r2SCAN+D4 run on O6Sb2W (Fmm2, orthorhombic), gap: HSE06, wavelength: 589, thickness: 500 finished: calculated Kane energy parameter of the lowest vertical band-to-band transition = 0.03 eV
r2SCAN run on NpO6Ti2 (C2/m, monoclinic) finished: average discharge voltage to a 0.05 V cutoff vs. Li metal = 0.45 V, capacity for lithium uptake on discharge to 0.05 V = 667 mAh/g, volume change on Li uptake down to 0.05 V = 62 %
HSE06 run on Pt2HfO6 (P-31m) finished: calculated Eg = 3.31 eV
HSE06 run on Ba3Mg2Sb2Te2 (R-3m, rhombohedral) finished: calculated Eg = 1.60 eV
r2SCAN run on LuNi4C (P6/mmm) finished: atomic volume = 11.7 Å³/atom
PBE run on O9Sc2Y4 (C2/m, monoclinic) finished: E_form = -3.53 eV per atom
r2SCAN run on AlGaGd (P63/mmc, hexagonal) finished: maximum on-site magnetic moment = 7.20 Bohr magnetons, spontaneous magnetization = 0.00 T, Fermi-level spin polarization magnitude = 0.0 %, energy of the lowest non-ferromagnetic order relative to the ferromagnetic state = -10 meV per magnetic atom
r2SCAN run on La12Ni2Sn3 (I4/mmm, tetragonal) finished: atomic volume = 31.6 Å³/atom
r2SCAN run on D019 Co3W (P63/mmc, hexagonal) finished: E_form = 0.09 eV per atom
PBE run on F2IK (R-3m, rhombohedral) finished: theoretical density = 3.07 g/cm3, E_coh per atom = 2.99 eV per atom
the learned potential PET-MAD, at its own relaxed structure and not DFT's run on O7Os2Sr (I4/mmm, tetragonal) finished: MLIP-relaxed volume = 12.16 Å³/atom, formation energy ΔEf with structures relaxed and evaluated by a machine-learned interatomic potential = -1.456 eV per atom, ML-potential decomposition energy (negative if stable, all structures relaxed with the same potential) = 123 meV atom⁻¹
PBE run on TaMnCo2As2 (P-4m2) finished: maximum on-site magnetic moment = 3.51 Bohr magnetons, spontaneous magnetization = 0.51 T, Fermi-level spin polarization magnitude = 100 %, energy of the lowest non-ferromagnetic order relative to the ferromagnetic state = 38 meV per magnetic atom
r2SCAN+rVV10 run on GeNa2Se3 (Cc, monoclinic) finished: E_form = -0.83 eV per atom
HSE06 run on BiClF8 (Cmcm, orthorhombic) finished: calculated minimum vertical gap between the valence and conduction bands = 4.23 eV
r2SCAN run on NpO3Tl (P4/mbm, tetragonal) finished: atomic volume = 16.4 Å³/atom
HSE06+D3 run on AgBiBr2Se (Cmc21, orthorhombic) finished: calculated minimum vertical gap between the valence and conduction bands = 1.41 eV, calculated energy gap including spin-orbit interaction = 1.02 eV, theoretical density = 7.05 g/cm3, ΔE vs. competing phases = 0 meV atom⁻¹